Simulation summary

r²SCAN+rVV10 run on Cd3TeSe2 in Cmc21 finished: mean atomic volume = 30 Å3/atom
r2SCAN run on Ta2Ni7 in C2/m, No. 12 finished: ρ_calc = 12.08 g cm⁻³, energy above the convex hull of competing phases = 17 meV/atom, atomization energy per atom = 5.67 eV atom⁻¹, D(E_F) = 0.61 per eV per atom
G0W0 with spin-orbit coupling run on Hg2MoO3(SeO3) in Pbcm, No. 57 finished: computed band gap E_g = 3.5 eV
HSE06 run on Ho2CdS4 spinel (remark: 4f levels left out) finished: computed band gap E_g = 2.1 eV
r²SCAN+rVV10 run on Ag8Cd3AuGe4Te12Se4 (110) in Cm, No. 8 finished: surface energy γ = 0.5 J/m²
r2SCAN run on thorium titanate in C2/c, No. 15, neutral vacant titanium site (Va_{Ti}) finished: net moment change per monovacancy (ΔM_vac) = 2 μB
HSE06 run on Y3NbO7 in C2221 finished: ΔH_f = -3.5 eV atom⁻¹
r2SCAN run on ordered Mg0.5Cd0.5Ag (110) in Fm-3m, No. 225 finished: surface energy γ = 0.9 J/m²
RPBE run on La3Mn4Sn4 (011) in Immm, No. 71 finished: adsorption energy of atomic oxygen at the GGA-RPBE level = -1.18 eV, adsorption energy of atomic nitrogen at the GGA-RPBE level = 0.17 eV, DFT-RPBE ΔΔE_ads(N − O) = 1.35 eV
r2SCAN run on Mn2FeAl in Imm2, No. 44 finished: ΔH_f = -0.2 eV atom⁻¹
r²SCAN+rVV10 run on double perovskite Ba2YBiO6 (100) (remark: from the mean of two faces 0.6 eV apart; the crystal distorts in a learned potential) finished: electron affinity at the semilocal level = 2.15 eV, ionization energy (IE) calculated with a semilocal XC functional = 5.02 eV
r²SCAN+D4 run on LiSb2Te4 in R-3m, No. 166 finished: magnetization M = 0.0 Bohr magnetons per atom
r2SCAN run on Sr4MnTi3O12 in Im-3m, neutral O vacancy, O-rich finished: E_form = 3.5 eV
PET-MAD, by classical dynamics at 300 K run on Ta5Al3C in P6_3/mcm, No. 193, temperature: 1600 finished: linear expansion coefficient α at 300 K from uMLIP molecular dynamics = 8.6 ppm/K
HSE06 run on CsSnSbTe3 in P3m1, No. 156 finished: computed E_g (direct) = 0.93 eV, computed band gap with SOC = 0.52 eV
the study of adsorption in HSE06+D4 (starting from r²SCAN+rVV10's structures) run on ordered Cd0.5Zn0.5Te (102) in I-42d, No. 122 finished: O* adsorption energy ΔE_ads (hybrid DFT, HSE06+D4) = 2.00 eV, S* adsorption energy ΔE_ads (hybrid DFT, HSE06+D4) = 0.57 eV, oxygen adsorption energy minus sulfur adsorption energy using HSE06 with the D4 dispersion correction = 1.43 eV